Relaxed structures from a DFT study of Ag at the coincidence interface of Ir(111) with O-terminated α-quartz SiO2(0001)

They can include metastable forms and reference structures, such as a clean host or a free molecule. Learned potentials proposed many of the starting structures, and made any amorphous part.

A periodic cell (AgIr77O48Si20), relaxed in r2SCAN with the first 25 atoms held:
146
Lattice="9.5154 2.3545 0 -6.7967 7.0634 0 0.8996 0.0481 23.8872" pbc="T T T"
Ir -0.681 1.996 0.01
Ir 1.991 2.03 0.013
Ir 4.711 2.02 0.024
Ir 7.373 2.006 0.012
Ir -2.09 4.313 0.049
Ir -0.788 6.667 0.036
Ir 4.712 6.738 0.035
Ir 0.621 4.396 0.058
Si 3.661 5.939 20.969
Si 1.976 1.242 21.064
Si 6.921 3.018 21.11
Si -1.114 5.531 21.125
O 3.867 4.544 21.793
O -5.101 6.904 21.824
O 6.925 4.425 21.892
O 2.847 6.952 21.947
O -1.066 4.178 21.991
O 1.692 2.418 22.22
O -1.355 6.789 22.16
O 6.952 1.861 22.285
Ir 4.201 4.455 23.779
Ir -5.232 6.776 23.821
Ir 6.935 4.45 23.862
Ir -2.529 6.747 23.866
Ir 2.864 6.812 23.873
Ir 3.339 1.249 2.139
Ir 4.693 3.606 2.122
Ir 7.427 3.604 2.116
Ir -4.814 5.966 2.136
Ir 0.63 5.965 2.127
Ir 1.993 8.316 2.121
Ir 0.632 1.226 2.193
Ir -0.729 3.584 2.202
Ir 2.011 3.604 2.187
Ir -2.104 5.929 2.211
Ir 6.047 5.938 2.174
Ir 3.332 5.955 2.153
Ir -0.734 8.299 2.227
Ir -2.094 2.798 4.366
Ir 0.636 2.799 4.397
Ir 3.35 2.794 4.374
Ir 6.065 2.797 4.389
Ir 8.787 2.801 4.37
Ir -0.733 5.15 4.374
Ir 4.7 5.144 4.384
Ir -3.457 5.16 4.395
Ir 1.99 5.153 4.395
Ir -4.816 7.507 4.384
Ir -2.079 7.506 4.417
Ir 0.636 7.508 4.381
Ir 3.351 7.495 4.402
Ir -0.734 2.008 6.62
Ir 1.992 2.013 6.622
Ir 4.707 2.017 6.611
Ir 7.423 2.021 6.617
Ir -2.082 4.356 6.619
Ir 0.633 4.371 6.617
Ir 3.353 4.365 6.625
Ir 6.063 4.367 6.591
Ir -6.172 6.715 6.598
Ir -3.438 6.715 6.62
Ir -0.717 6.734 6.606
Ir 1.99 6.712 6.618
Ir 4.708 6.714 6.614
Ir 0.621 1.225 8.782
Ir -0.74 3.576 8.826
Ir 4.689 3.566 8.84
Ir 7.439 3.57 8.819
Ir -4.81 5.941 8.758
Ir -2.088 5.933 8.834
Ir 0.632 5.927 8.816
Ir 6.107 5.925 8.808
Ir 3.354 1.214 8.861
Ir 1.983 3.556 8.86
Ir 3.365 5.898 8.872
Ir 1.994 8.225 8.86
Ir -0.72 8.255 8.861
Ir 8.806 2.75 10.946
Ir 1.938 0.487 10.955
Ir 0.546 2.795 10.968
Ir 3.381 2.757 10.994
Ir 6.11 2.772 10.955
Ir 4.869 5.118 10.969
Ir -3.457 5.228 10.962
Ir -0.791 5.174 10.957
Ir 3.435 7.526 10.963
Ir -2.062 7.51 11.053
Ir 0.633 7.521 11.062
Ag 2.054 5.136 11.21
Ir -2.072 2.853 11.339
O 0.3 0.256 12.712
O 4.859 7.634 12.687
O -0.578 2.728 12.821
O 5.95 5.262 12.84
O 3.348 2.765 12.928
O 0.738 7.433 13.017
O -2.107 7.568 13.023
O 1.888 4.987 13.223
Si -0.206 1.402 13.761
Si 4.319 1.854 13.849
Si 5.431 6.545 13.779
Si 0.97 6.084 13.916
O 5.602 2.739 14.29
O -0.456 5.403 14.295
O 1.026 1.829 14.677
O 8.117 3.18 14.658
O -2.963 4.909 14.674
O 4.27 5.956 14.691
O 3.567 1.427 15.214
O 1.726 6.515 15.297
Si 6.727 2.888 15.435
Si -1.545 5.141 15.435
Si 2.068 1.274 15.769
Si 3.136 5.935 15.833
O -5.02 6.791 16.127
O 6.733 1.552 16.334
O -1.283 3.778 16.274
O 6.49 4.153 16.426
O 2.982 4.425 16.381
O -1.497 6.366 16.493
O 1.877 2.143 17.108
O 3.6 6.877 17.052
Si 7.393 5.191 17.292
Si -0.669 7.49 17.327
Si 4.001 8.371 17.462
Si 2.425 3.566 17.632
O 0.593 6.874 18.14
O 2.749 9.155 18.092
O -1.061 2.092 18.235
O 6.394 6.038 18.227
O 1.207 4.346 18.351
O -1.736 8.129 18.36
O -4.349 5.961 18.578
O 3.628 3.279 18.662
Si 9.192 3.306 19.083
Si 1.218 5.765 19.135
Si -3.53 4.788 19.33
Si 4.437 2.111 19.418
O 2.753 5.959 19.616
O 0.98 1.538 19.831
O -2.216 5.472 19.961
O 8.22 2.735 20.225
O 5.633 2.836 20.196
O 3.481 1.363 20.492
O 0.331 5.747 20.47
O 5.121 6.484 20.52

A slab (AgIr77O48Si20), relaxed in r2SCAN with the first 25 atoms held:
146
Lattice="9.5154 2.3545 0 -6.7967 7.0634 0 0 0 35.48" pbc="T T F"
Si 3.661 5.939 15.06
Si 1.976 1.242 15.155
Si 6.921 3.018 15.202
Si -1.114 5.531 15.216
O 3.867 4.544 15.885
O -5.101 6.904 15.916
O 6.925 4.425 15.984
O 2.847 6.952 16.038
O -1.066 4.178 16.082
O 1.692 2.418 16.311
O -1.355 6.789 16.251
O 6.952 1.861 16.377
Ir 4.201 4.455 17.87
Ir -5.232 6.776 17.913
Ir 0.219 2.044 17.989
Ir 2.89 2.078 17.992
Ir 5.61 2.068 18.002
Ir 8.272 2.054 17.991
Ir -3.903 4.432 18.013
Ir -1.19 4.361 18.028
Ir 1.52 4.444 18.036
Ir 6.935 4.45 17.953
Ir -2.529 6.747 17.958
Ir 0.112 6.715 18.015
Ir 2.864 6.812 17.964
O -1.039 1.634 6.499
O 3.728 2.917 6.501
O -4.23 4.86 6.527
O 0.682 6.34 6.507
O -1.399 2.831 7.514
O -4.853 6.009 7.458
O 0.127 7.459 7.521
O 3.144 3.934 7.605
Si -0.587 1.526 8.05
Si 4.141 2.727 8.055
Si -3.879 4.88 8.108
Si 0.963 6.185 8.093
O 0.942 1.608 8.489
O 5.607 3.06 8.579
O -2.446 5.327 8.646
O 2.396 6.426 8.743
O 3.526 1.545 8.961
O 0.174 5.121 9.008
O 8.185 2.908 9.09
O 4.989 6.158 9.127
Si 2.059 1.341 9.616
Si 6.705 2.781 9.725
Si -1.277 5.022 9.711
Si 3.526 6.044 9.822
O -4.831 6.916 10.245
O -1.457 3.534 10.308
O -0.256 8.361 10.317
O 3.299 4.566 10.438
O 1.865 2.393 10.827
O 6.532 3.852 10.932
O -1.367 6.075 10.934
O 3.448 7.107 11.033
Si -2.21 2.788 11.53
Si -5.529 6.186 11.521
Si -0.685 7.406 11.543
Si 2.509 3.679 11.554
O -6.774 7.065 12.049
O 1.282 4.501 12.217
O -3.248 3.761 12.28
O 0.668 7.04 12.354
O -1.777 8.106 12.488
O -1.097 2.33 12.596
O 3.566 3.22 12.681
O -4.461 6.012 12.726
Si -0.341 1.057 13.213
Si 1.255 5.794 13.2
Si -3.583 4.847 13.436
Si 4.417 2.132 13.512
O 2.784 5.936 13.696
O 1.009 1.569 13.916
O -2.246 5.497 14.062
O 8.233 2.719 14.317
O 5.637 2.868 14.254
O 0.323 5.649 14.5
O 3.489 1.397 14.612
O 5.119 6.505 14.637
Ir -1.187 1.299 20.095
Ir 4.237 1.305 20.116
Ir 5.588 3.657 20.105
Ir -3.914 6.014 20.117
Ir 1.527 6.011 20.113
Ir 4.23 6.006 20.132
Ir 2.894 8.371 20.095
Ir 1.531 1.281 20.174
Ir -2.567 3.63 20.154
Ir 0.167 3.641 20.187
Ir 2.898 3.654 20.168
Ir -1.206 5.982 20.189
Ir 0.159 8.354 20.212
Ir 0.163 0.495 22.35
Ir -1.202 2.847 22.347
Ir 1.521 2.845 22.392
Ir 4.242 2.849 22.351
Ir 6.96 2.847 22.386
Ir -2.561 5.213 22.371
Ir 0.16 5.212 22.374
Ir 2.898 5.204 22.375
Ir 5.599 5.199 22.37
Ir -3.918 7.551 22.357
Ir -1.192 7.565 22.39
Ir 1.528 7.558 22.352
Ir 4.241 7.553 22.379
Ir 0.168 2.065 24.593
Ir 2.889 2.066 24.601
Ir 5.602 2.07 24.606
Ir 8.318 2.071 24.598
Ir -3.916 4.417 24.6
Ir -1.2 4.413 24.598
Ir 1.524 4.418 24.601
Ir 4.241 4.422 24.596
Ir 6.963 4.418 24.596
Ir -5.276 6.773 24.591
Ir -2.556 6.774 24.599
Ir 0.165 6.772 24.596
Ir 2.882 6.78 24.592
Ir -1.212 1.269 26.82
Ir 1.527 1.283 26.794
Ir 4.267 1.293 26.807
Ir -2.557 3.615 26.811
Ir 0.163 3.633 26.791
Ir 2.885 3.638 26.8
Ir 5.62 3.632 26.822
Ir -3.917 5.989 26.801
Ir -1.19 5.989 26.789
Ir 1.523 5.997 26.783
Ir 4.238 5.989 26.803
Ir 0.162 8.37 26.839
Ir 2.861 8.361 26.807
Ir 0.217 0.492 28.964
Ir 1.527 2.843 28.972
Ir 4.19 2.843 28.968
Ir -1.173 2.896 28.968
Ir -2.535 5.212 28.974
Ir 0.154 5.206 28.965
Ir 2.891 5.214 28.97
Ir 5.589 5.257 28.968
Ir -1.228 7.516 28.967
Ir 1.557 7.519 28.969
Ir 4.231 7.544 28.978
Ir -3.919 7.574 28.974
Ag 6.96 2.853 29.482

A slab (AgIr78O48Si20), relaxed in r2SCAN with the first 25 atoms held:
147
Lattice="9.5154 2.3545 0 -6.7967 7.0634 0 0 0 35.48" pbc="T T F"
Si 3.661 5.939 15.06
Si 1.976 1.242 15.155
Si 6.921 3.018 15.202
Si -1.114 5.531 15.216
O 3.867 4.544 15.885
O -5.101 6.904 15.916
O 6.925 4.425 15.984
O 2.847 6.952 16.038
O -1.066 4.178 16.082
O 1.692 2.418 16.311
O -1.355 6.789 16.251
O 6.952 1.861 16.377
Ir 4.201 4.455 17.87
Ir -5.232 6.776 17.913
Ir 0.219 2.044 17.989
Ir 2.89 2.078 17.992
Ir 5.61 2.068 18.002
Ir 8.272 2.054 17.991
Ir -3.903 4.432 18.013
Ir -1.19 4.361 18.028
Ir 1.52 4.444 18.036
Ir 6.935 4.45 17.953
Ir -2.529 6.747 17.958
Ir 0.112 6.715 18.015
Ir 2.864 6.812 17.964
O -1.038 1.633 6.498
O 3.728 2.917 6.5
O -4.23 4.866 6.527
O 0.68 6.341 6.508
O -1.4 2.83 7.513
O -4.853 6.014 7.46
O 0.125 7.461 7.522
O 3.144 3.935 7.604
Si -0.587 1.526 8.05
Si 4.141 2.727 8.054
Si -3.879 4.883 8.108
Si 0.962 6.187 8.093
O 0.941 1.609 8.49
O 5.607 3.06 8.579
O -2.446 5.328 8.646
O 2.395 6.427 8.742
O 3.526 1.544 8.959
O 0.174 5.122 9.008
O 8.184 2.906 9.089
O 4.988 6.16 9.125
Si 2.06 1.341 9.616
Si 6.705 2.781 9.725
Si -1.277 5.022 9.711
Si 3.526 6.045 9.821
O -4.831 6.917 10.246
O -1.457 3.533 10.307
O -0.257 8.36 10.316
O 3.299 4.567 10.437
O 1.866 2.394 10.826
O 6.533 3.852 10.931
O -1.367 6.074 10.934
O 3.447 7.108 11.032
Si -2.21 2.788 11.529
Si -5.529 6.186 11.521
Si -0.685 7.406 11.543
Si 2.51 3.68 11.554
O -6.774 7.065 12.049
O 1.282 4.502 12.216
O -3.248 3.761 12.279
O 0.668 7.041 12.354
O -1.778 8.107 12.487
O -1.097 2.33 12.595
O 3.567 3.221 12.681
O -4.461 6.012 12.726
Si -0.341 1.058 13.213
Si 1.255 5.794 13.2
Si -3.583 4.847 13.436
Si 4.417 2.133 13.512
O 2.784 5.936 13.696
O 1.009 1.569 13.916
O -2.246 5.496 14.062
O 8.233 2.719 14.317
O 5.637 2.867 14.254
O 0.323 5.648 14.5
O 3.489 1.397 14.611
O 5.119 6.504 14.637
Ir -1.187 1.298 20.098
Ir 4.238 1.306 20.116
Ir 5.589 3.657 20.108
Ir -3.914 6.014 20.118
Ir 1.524 6.014 20.11
Ir 4.23 6.008 20.134
Ir 2.89 8.37 20.097
Ir 1.532 1.28 20.175
Ir -2.566 3.63 20.155
Ir 0.166 3.638 20.182
Ir 2.902 3.655 20.164
Ir -1.207 5.983 20.191
Ir 0.158 8.353 20.215
Ir 0.165 0.497 22.356
Ir -1.202 2.848 22.352
Ir 1.529 2.85 22.384
Ir 4.239 2.852 22.357
Ir 6.958 2.851 22.383
Ir -2.562 5.211 22.374
Ir 0.16 5.201 22.367
Ir 2.89 5.21 22.366
Ir 5.595 5.202 22.375
Ir -3.919 7.551 22.36
Ir -1.193 7.561 22.394
Ir 1.528 7.556 22.357
Ir 4.242 7.553 22.382
Ir 0.165 2.066 24.598
Ir 2.883 2.067 24.605
Ir 5.601 2.063 24.603
Ir 8.315 2.073 24.595
Ir -3.917 4.419 24.604
Ir -1.196 4.42 24.601
Ir 1.523 4.42 24.599
Ir 4.242 4.416 24.6
Ir 6.96 4.418 24.597
Ir -5.278 6.774 24.594
Ir -2.556 6.775 24.602
Ir 0.169 6.778 24.596
Ir 2.88 6.777 24.595
Ir -1.197 1.286 26.805
Ir 1.526 1.28 26.812
Ir 4.24 1.28 26.802
Ir -2.561 3.643 26.807
Ir 0.161 3.634 26.805
Ir 2.882 3.64 26.814
Ir 5.599 3.645 26.812
Ir -3.919 5.986 26.814
Ir -1.199 5.988 26.812
Ir 1.526 5.993 26.796
Ir 4.243 5.992 26.823
Ir 0.165 8.346 26.823
Ir 2.888 8.345 26.806
Ir 0.162 0.503 28.975
Ir -1.188 2.849 28.98
Ir 4.242 2.846 28.975
Ir 1.523 2.857 28.983
Ir 6.961 2.851 28.98
Ir -2.521 5.234 28.988
Ir 0.171 5.203 28.974
Ir 2.873 5.2 28.985
Ir 5.612 5.168 28.99
Ir -3.915 7.569 28.983
Ir -1.193 7.562 28.979
Ir 1.522 7.563 28.976
Ir 4.203 7.577 28.992
Ag -3.909 4.425 31.194

A slab (AgIr78O48Si20), relaxed in r2SCAN with the first 25 atoms held:
147
Lattice="9.5154 2.3545 0 -6.7967 7.0634 0 0 0 35.48" pbc="T T F"
Si 3.661 5.939 15.06
Si 1.976 1.242 15.155
Si 6.921 3.018 15.202
Si -1.114 5.531 15.216
O 3.867 4.544 15.885
O -5.101 6.904 15.916
O 6.925 4.425 15.984
O 2.847 6.952 16.038
O -1.066 4.178 16.082
O 1.692 2.418 16.311
O -1.355 6.789 16.251
O 6.952 1.861 16.377
Ir 4.201 4.455 17.87
Ir -5.232 6.776 17.913
Ir 0.219 2.044 17.989
Ir 2.89 2.078 17.992
Ir 5.61 2.068 18.002
Ir 8.272 2.054 17.991
Ir -3.903 4.432 18.013
Ir -1.19 4.361 18.028
Ir 1.52 4.444 18.036
Ir 6.935 4.45 17.953
Ir -2.529 6.747 17.958
Ir 0.112 6.715 18.015
Ir 2.864 6.812 17.964
O -1.038 1.634 6.498
O 3.728 2.918 6.5
O -4.23 4.865 6.527
O 0.681 6.34 6.508
O -1.401 2.83 7.513
O -4.853 6.014 7.459
O 0.126 7.46 7.521
O 3.144 3.935 7.604
Si -0.588 1.526 8.05
Si 4.141 2.728 8.053
Si -3.879 4.883 8.108
Si 0.962 6.187 8.093
O 0.941 1.609 8.49
O 5.606 3.061 8.579
O -2.446 5.328 8.646
O 2.395 6.427 8.743
O 3.525 1.544 8.958
O 0.174 5.122 9.008
O 8.184 2.906 9.088
O 4.988 6.16 9.126
Si 2.059 1.341 9.615
Si 6.705 2.781 9.725
Si -1.277 5.022 9.711
Si 3.526 6.046 9.821
O -4.83 6.917 10.246
O -1.457 3.533 10.307
O -0.257 8.36 10.316
O 3.299 4.567 10.438
O 1.866 2.394 10.826
O 6.533 3.851 10.931
O -1.367 6.074 10.935
O 3.448 7.108 11.033
Si -2.21 2.788 11.529
Si -5.529 6.186 11.521
Si -0.685 7.406 11.543
Si 2.51 3.68 11.554
O -6.774 7.065 12.049
O 1.282 4.502 12.215
O -3.248 3.761 12.279
O 0.668 7.041 12.354
O -1.778 8.107 12.487
O -1.097 2.33 12.596
O 3.566 3.221 12.681
O -4.461 6.012 12.726
Si -0.341 1.058 13.213
Si 1.255 5.794 13.2
Si -3.583 4.847 13.436
Si 4.417 2.133 13.512
O 2.784 5.936 13.696
O 1.009 1.569 13.916
O -2.246 5.496 14.062
O 8.233 2.72 14.317
O 5.637 2.868 14.254
O 0.323 5.648 14.5
O 3.489 1.397 14.611
O 5.119 6.504 14.637
Ir -1.188 1.297 20.098
Ir 4.237 1.307 20.117
Ir 5.589 3.658 20.107
Ir -3.914 6.014 20.118
Ir 1.524 6.015 20.11
Ir 4.231 6.009 20.134
Ir 2.891 8.371 20.096
Ir 1.532 1.28 20.175
Ir -2.565 3.63 20.156
Ir 0.166 3.638 20.182
Ir 2.902 3.656 20.164
Ir -1.208 5.982 20.19
Ir 0.158 8.355 20.215
Ir 0.166 0.498 22.355
Ir -1.202 2.849 22.352
Ir 6.959 2.85 22.385
Ir 1.529 2.85 22.383
Ir 4.24 2.852 22.356
Ir -2.562 5.213 22.375
Ir 0.16 5.203 22.366
Ir 2.889 5.211 22.366
Ir 5.595 5.203 22.375
Ir -3.919 7.552 22.36
Ir -1.194 7.561 22.395
Ir 1.526 7.557 22.358
Ir 4.24 7.555 22.383
Ir 0.162 2.068 24.594
Ir 2.883 2.068 24.604
Ir 5.602 2.071 24.607
Ir 8.315 2.072 24.599
Ir -3.916 4.418 24.604
Ir -1.198 4.419 24.602
Ir 1.523 4.42 24.597
Ir 4.242 4.417 24.598
Ir 6.962 4.418 24.597
Ir -5.278 6.775 24.595
Ir -2.557 6.777 24.602
Ir 0.168 6.779 24.597
Ir 2.883 6.776 24.595
Ir -1.192 1.283 26.807
Ir 1.527 1.28 26.813
Ir 4.238 1.279 26.803
Ir -2.558 3.648 26.807
Ir 0.164 3.636 26.802
Ir 2.881 3.639 26.812
Ir 5.598 3.645 26.811
Ir -3.919 5.99 26.815
Ir -1.197 5.992 26.809
Ir 1.524 5.995 26.794
Ir 4.24 5.996 26.823
Ir 0.16 8.344 26.829
Ir 2.886 8.348 26.803
Ir 0.154 0.503 28.978
Ir -1.193 2.847 28.975
Ir 1.521 2.862 28.982
Ir 4.246 2.856 28.975
Ir 6.959 2.859 28.983
Ir -2.525 5.2 28.989
Ir 0.171 5.204 28.974
Ir 2.875 5.203 28.98
Ir 5.611 5.199 28.982
Ir 4.212 7.543 28.994
Ir -3.915 7.594 28.988
Ir -1.189 7.565 28.982
Ir 1.525 7.563 28.978
Ag -3.907 6 31.211
